Calculated properties

PdAg6Au2In3 (space group P3m1, no. 156), on the lattice of PdNi6Au2In3
functional: PBEsol
calculated band gap Eg: 0.00 eV

CaZrTeO6 (space group P312)
functional: PBEsol
calculated band gap Eg: 2.70 eV